Compound & Symmetry & Method & Remark & ΔE$_{f}$ [eV per atom] \\
\hline
monoclinic Sr$_{2}$Al$_{2}$O$_{5}$ & C2/m, no. 12 & MACE-MPA-0 (machine-learned potential) & - & -3.02 \\
tetragonal Sc$_{2}$WMo & P4mm, no. 99 & LDA & - & 0.03 \\
In2Ga2SSe3 & R3m & HSE06+D3(BJ) & doubtful: it includes the strain energy of another functional's geometry & -0.62 \\
La2NiGa3 & Pmm2 & PET-OMat-S (machine-learned potential) & - & -0.60 \\
orthorhombic Mg$_{3}$ZrTi$_{2}$Pd$_{6}$ & Immm, no. 71 & PET-MAD-S 1.6 (machine-learned potential) & - & -0.63 \\
orthorhombic Ca$_{4}$SSe$_{3}$ & Pmmm, no. 47 & LDA & doubtful: it includes the strain energy of another functional's geometry & -2.15 \\
NbWHfC3 & P3m1 & HSE06 & - & 0.03 \\
trigonal Sn$_{4}$Ge$_{7}$Si & P3m1, no. 156 & BLYP & - & 0.11 \\
rhombohedral In$_{4}$AlPSb$_{4}$ & R3m, no. 160 & r2SCAN & - & -0.24 \\
Cd4SSeTe2 & P3m1, trigonal & PBEsol & - & -0.46 \\
LaSnC & P4/nmm & GAM & - & 0.64 \\
NaGeN & P63mc & PBEsol & - & -0.23 \\
monoclinic Cd$_{3}$BiI$_{3}$ & Pm, no. 6 & PET-OMat-S (machine-learned potential) & - & -0.46 \\
monoclinic Ta$_{2}$V$_{2}$CN$_{3}$ & Pm, no. 6 & LAK & doubtful: it includes the strain energy of another functional's geometry & -0.96 \\
InGa3As2Sb2 & R3m & revTPSS & doubtful: it includes the strain energy of another functional's geometry & -0.12 \\
MgCd2ZnSSe3 & Pm & HSE06 & - & -0.94 \\
orthorhombic Li$_{2}$SbTe & Amm2, no. 38 & r2SCAN & - & -0.50 \\
monoclinic Y$_{2}$In$_{2}$Se$_{3}$S$_{3}$ & Cm, no. 8 & PET-OMat-S+D3(BJ) (machine-learned potential) & - & -1.30 \\
orthorhombic diarsenic pentaselenide & Fdd2, no. 43 & PBEsol & - & 0.02 \\
tetragonal LiAu$_{2}$SbS$_{4}$ & I$\bar{4}$, no. 82 & PBEsol & - & -0.23 \\
rhombohedral Pt$_{6}$Te$_{3}$Se & R3, no. 146 & MACE-MPA-0 (machine-learned potential) & - & -0.19 \\
hexagonal ZrTi$_{5}$O$_{6}$ & P$\bar{6}$2m, no. 189 & HSE06 & - & -2.68 \\
tetragonal YScSb$_{2}$O$_{8}$ & I$\bar{4}$m2, no. 119 & MACE-MPA-0 (machine-learned potential) & - & -2.32 \\
trirutile zinc tantalate & - & MACE-MPA-0 (machine-learned potential) & - & -2.71 \\